Computed values

| compound | symmetry | functional | effective mass of electrons [mₑ] |
|---|---|---|---|
| ZnInGaSeS2Te | P1, no. 1 | r²SCAN | 0.19 |
| Rb2ZnCdOSe2 | Cm, no. 8 | mBEEF | 0.26 |
| K3RbCdAs2 | R3m, no. 160 | GGA-PBEsol | 0.23 |
| In4S4TeSe | Imm2, no. 44 | DFT-LDA | 0.22 |